Calculated properties

the reaction W((CH3)3CN)2(N(CH3)2)2(g) + 9 H2(g) → W(s) + 2 N2(g) + 12 CH4(g) was studied in ωB97M-V with measured sublimation enthalpies (remark: this method missed its lab check), where its reaction enthalpy at 298 K equals -7.99 eV.
Within CCSD(T) with measured sublimation enthalpies, the reaction Ru(C6H6)(chd)(g) + 12 NH3(g) → Ru(s) + 12 HCN(g) + 19 H2(g) (chd: 1,3-cyclohexadiene) is found to have a reaction enthalpy at 298 K of 19.44 eV.